Calculations on VPt₉Ga₂ [P4/mmm, No. 123] with r2SCAN with spin–orbit coupling yield a MAE density of 1.16 MJ/m³ and a magnetic anisotropy energy (MAE) of 1.3 meV per magnetic atom.
With r2SCAN with spin–orbit coupling, we obtain for Fe₂Ni₈Si [C2/m, No. 12] a MAE density of 0.20 MJ/m³, a magnetic anisotropy energy (MAE) of 0.019 meV per magnetic atom, a μ₀H_a of 0.51 T, a magnetic hardness parameter √(K/(μ₀M_s²)) of 0.50 and an upper bound on (BH)_max of 201 kJ/m³.
With r2SCAN with spin–orbit coupling, we obtain for Ti₈CoCu₃ [P4/mmm, No. 123] a MAE density of -0.013 MJ/m³ and a magnetic anisotropy energy (MAE) of -0.015 meV per magnetic atom.
With r2SCAN with spin–orbit coupling, we obtain for Zr₅Mn₄Ir [P4/mmm, No. 123] a MAE density of 1.00 MJ/m³ and a magnetic anisotropy energy (MAE) of 0.29 meV per magnetic atom.
With r2SCAN with spin–orbit coupling, we obtain for Co3RhPt12 [P4/mmm] a MAE density of -0.17 MJ/m³ and a magnetic anisotropy energy (MAE) of -0.084 meV per magnetic atom.
With r2SCAN with spin–orbit coupling, we obtain for VCr3Al2C2 [P3m1] a MAE density of 0.18 MJ/m³ and a magnetic anisotropy energy (MAE) of 0.034 meV per magnetic atom.
Calculations on Sc3MgCo [P21/m] with r2SCAN with spin–orbit coupling yield a MAE density of 0.070 MJ/m³ and a magnetic anisotropy energy (MAE) of 0.047 meV per magnetic atom.
Calculations on CrFe4Al3 [P4/mmm] with r2SCAN with spin–orbit coupling yield a MAE density of 1.08 MJ/m³ and a magnetic anisotropy energy (MAE) of 0.16 meV per magnetic atom.
With r2SCAN with spin–orbit coupling, we obtain for ScNi₄ [C2/m, No. 12] a MAE density of 0.096 MJ/m³, a magnetic anisotropy energy (MAE) of 0.0093 meV per magnetic atom, a μ₀H_a of 1.2 T and a magnetic hardness parameter √(K/(μ₀M_s²)) of 1.70.
With r2SCAN with spin–orbit coupling, we obtain for Na₅CrBr₈ [Cmmm, No. 65] a MAE density of 0.015 MJ/m³ and a magnetic anisotropy energy (MAE) of 0.037 meV per magnetic atom.
Calculations on CoPt₄Cu [P4/mmm, No. 123] with r2SCAN with spin–orbit coupling yield a MAE density of 0.24 MJ/m³ and a magnetic anisotropy energy (MAE) of 0.13 meV per magnetic atom.
With r2SCAN with spin–orbit coupling, we obtain for FeNi₂ [Cm, No. 8] a MAE density of 0.029 MJ/m³ and a magnetic anisotropy energy (MAE) of 0.0020 meV per magnetic atom.
With r2SCAN with spin–orbit coupling, we obtain for Zr₂Co₃Ge₂ [R3m, No. 160] a MAE density of 0.061 MJ/m³ and a magnetic anisotropy energy (MAE) of 0.020 meV per magnetic atom.
With r2SCAN with spin–orbit coupling, we obtain for Co₅Ni₆Rh [Cmmm, No. 65] a MAE density of 0.85 MJ/m³, a magnetic anisotropy energy (MAE) of 0.063 meV per magnetic atom, a μ₀H_a of 1.6 T, a magnetic hardness parameter √(K/(μ₀M_s²)) of 0.77 and an upper bound on (BH)_max of 355 kJ/m³.
With r2SCAN with spin–orbit coupling, we obtain for MnZn₁₅ [P-6m2, No. 187] a MAE density of -0.0097 MJ/m³ and a magnetic anisotropy energy (MAE) of -0.014 meV per magnetic atom.
Calculations on CoNiPt [Imm2, No. 44] with r2SCAN with spin–orbit coupling yield a MAE density of 1.57 MJ/m³, a magnetic anisotropy energy (MAE) of 0.18 meV per magnetic atom, a μ₀H_a of 4.1 T, a magnetic hardness parameter √(K/(μ₀M_s²)) of 1.46 and an upper bound on (BH)_max of 183 kJ/m³.
With r2SCAN with spin–orbit coupling, we obtain for Fe3Co2Pt3 [Immm] a MAE density of 5.31 MJ/m³, a magnetic anisotropy energy (MAE) of 0.70 meV per magnetic atom and a μ₀H_a of 8.5 T.
With r2SCAN with spin–orbit coupling, we obtain for Pd14PtIn [Amm2] a MAE density of 0.047 MJ/m³ and a magnetic anisotropy energy (MAE) of 0.0048 meV per magnetic atom.
With r2SCAN with spin–orbit coupling, we obtain for CrPd3Pt4 [I4/mmm] a MAE density of -2.54 MJ/m³ and a magnetic anisotropy energy (MAE) of -1.9 meV per magnetic atom.
Calculations on V₂Ni₃Rh₄ [C2/m, No. 12] with r2SCAN with spin–orbit coupling yield a MAE density of 0.14 MJ/m³ and a magnetic anisotropy energy (MAE) of 0.020 meV per magnetic atom.
Calculations on Ru₂CrGa [Fm-3m, No. 225] with r2SCAN with spin–orbit coupling yield a MAE density of 2.66 MJ/m³ and a magnetic anisotropy energy (MAE) of 0.88 meV per magnetic atom.
Calculations on Sc₂MnZn₆ [P-3m1, No. 164] with r2SCAN with spin–orbit coupling yield a MAE density of 0.022 MJ/m³ and a magnetic anisotropy energy (MAE) of 0.021 meV per magnetic atom.
With r2SCAN with spin–orbit coupling, we obtain for TiCrSb [Pnma, No. 62] a MAE density of 0.26 MJ/m³ and a magnetic anisotropy energy (MAE) of 0.089 meV per magnetic atom.
Calculations on CrRu₂Ir [Pnma, No. 62] with r2SCAN with spin–orbit coupling yield a MAE density of 0.87 MJ/m³ and a magnetic anisotropy energy (MAE) of 0.29 meV per magnetic atom.
With r2SCAN with spin–orbit coupling, we obtain for Y₂Co₃Al [R-3m, No. 166] a MAE density of -0.45 MJ/m³ and a magnetic anisotropy energy (MAE) of -0.094 meV per magnetic atom.
With r2SCAN with spin–orbit coupling, we obtain for Cr5Fe3 [Cmmm] a MAE density of 0.41 MJ/m³ and a magnetic anisotropy energy (MAE) of 0.032 meV per magnetic atom.
With r2SCAN with spin–orbit coupling, we obtain for Sc₃MnNi₈ [R3m, No. 160] a MAE density of -0.023 MJ/m³ and a magnetic anisotropy energy (MAE) of -0.023 meV per magnetic atom.
Calculations on CrMnB [C2/m, No. 12] with r2SCAN with spin–orbit coupling yield a MAE density of 0.32 MJ/m³ and a magnetic anisotropy energy (MAE) of 0.028 meV per magnetic atom.
Calculations on K₂Cr(CO₃)(PO₄) [P2₁/m, No. 11] with r2SCAN with spin–orbit coupling yield a MAE density of 0.035 MJ/m³ and a magnetic anisotropy energy (MAE) of 0.038 meV per magnetic atom.
With r2SCAN with spin–orbit coupling, we obtain for AgNb3VS8 [R3m] a MAE density of -0.48 MJ/m³ and a magnetic anisotropy energy (MAE) of -0.36 meV per magnetic atom.
Calculations on NiRh₃Ge [Cmcm, No. 63] with r2SCAN with spin–orbit coupling yield a MAE density of 0.11 MJ/m³ and a magnetic anisotropy energy (MAE) of 0.046 meV per magnetic atom.
Calculations on NiPdPtCu [P4mm, No. 99] with r2SCAN with spin–orbit coupling yield a MAE density of -2.82 MJ/m³ and a magnetic anisotropy energy (MAE) of -0.93 meV per magnetic atom.